Formula  Symmetry  System  Method  N(E) within ~0.2 eV of E$_F$ [states/eV per atom]
La$_2$Mg$_6$Ge$_3$  P$\bar{6}$2m  (10$\bar{1}$0) face, 21.3 Å film  HSE06  0.224